Calculated properties

r²SCAN gives In_Hf-In_Hf in monoclinic hafnium(IV) oxide in P2_1/c, no. 14 (charge state 0) a Bader charge of one O atom 3.1 Å from the defect center (lower value of the 2 types at that distance) of -1.34 e, a Bader charge on a single O atom at 3.1 Å from the defect centre, the higher of 2 distinct values there of -1.28 e, a Bader charge of one O atom 3.2 Å from the defect center (lower value of the 2 types at that distance) of -1.28 e, a Bader charge on a single O atom at 3.2 Å from the defect centre, the higher of 2 distinct values there of -0.74 e, a Bader charge on a single Hf atom at 3.4 Å from the defect centre of 2.64 e and a Bader charge on a single O atom at 3.8 Å from the defect centre of -1.33 e.
HISS gives Be on Ga's site next to a vacancy of Ga in zinc-blende GaAs in F-43m (net spin 2 μB at charge -2 and 1 μB at charge -3) (remark: the pair isn't bound at some charges; such values missed their lab check) a vertical emission energy for radiative electron capture at charge state -2 of 0.48 eV, a vertical optical ionization energy, electron to the conduction band, initial charge state -3 of 1.06 eV, a vertical emission energy for recombination of a valence band hole with the defect in charge state -3 of 0.65 eV and a vertical optical ionization energy, hole to the valence band, initial charge state -2 of 1.23 eV.
PBE0-D3(BJ)//ωB97X-D3(BJ) gives the dipolar dissociation (DD) channel e⁻ + Ru(PF3)5 → [PF3]⁻ + [Ru(PF3)4]⁺ + e⁻ (gas phase) (remark: not checked against measurements; the double hybrid and the other functionals disagree) a minimum energy thermochemically required for the reaction at 0 K of 9.56 eV.
rev-vdW-DF2 + harmonic transition-state theory predicts that N out-diffusion at the ferromagnetic Co(0001) surface (subsurface (up to 2.15 Å deep) → surface, most stable site of each, for the weakest-bound N at 4.2 atoms/nm² (2/cell), others still adsorbed) (remark: not checked against measurements; a lower route may have been missed) has a log₁₀(k/s⁻¹) at 200 °C of 6.4, a log₁₀(k/s⁻¹) at 300 °C of 7.6 and a log₁₀(k/s⁻¹) at 400 °C of 8.4.
r²SCAN predicts that Zn on Si's site in NiSi2 in Fm-3m (remark: not checked against measurements) has a solution energy of Zn relative to bulk Zn and bulk Si of -0.61 eV.
harmonic transition-state theory on r2SCAN+rVV10//rev-vdW-DF2 predicts that the reaction H2* → 2 H* on Al-terminated Al3Ti(110) precovered with 8.6 I per nm² (1.4 nm² cell) (remark: the same calculation in rev-vdW-DF2 missed its lab check on clean surfaces' barriers; the surface itself rearranges; the layer rearranges into a lower form than its reference; an adsorbed state may be short-lived; the layer has a lower arrangement that the search missed; counts from the reactant's rearranged layer; the top may be too high, as its layer is in a higher form than the reactant's; the search may have missed a lower arrangement of the layer; may include a further rebuilding of the surface; a lower path may have been missed; DFT didn't follow the whole path) has a log10(k_rev/s⁻¹) at 300 °C, per site at unit coverages of -3.1.
r2SCAN molecular dynamics gives one impact of a neutral 5 eV Cl atom on 1L-WS2 (impinging along the normal 0.1 Å from the topmost W atom, passing 1.77 Å and 1.80 Å from top-layer S atoms, 0 K substrate, depth positive below the host's top atom, negative above) (remark: one trajectory, not a mean) a projectile nearest-neighbour distance after 1.3 fs of 3.73 Å, a projectile nearest-neighbour distance after 12.9 fs of 3.18 Å, a projectile nearest-neighbour distance after 24.7 fs of 2.68 Å, a projectile nearest-neighbour distance after 41.2 fs of 2.20 Å, a projectile nearest-neighbour distance after 44.2 fs of 2.15 Å and a projectile nearest-neighbour distance after 75.7 fs of 2.38 Å.
ωB97M-V//r2SCAN+rVV10 gives the reaction La(dmae)2* + F* → La vacancy + LaF(dmae)2(g) (dmae = 2-dimethylaminoethoxide) at a top La atom (originally bonded to 9 F) on (0001) facet of LaF3 (1.33 nm² supercell) (remark: not checked against measurements; a state may be metastable; crowded by its periodic images) a desorption energy of the etching product of 7.14 eV.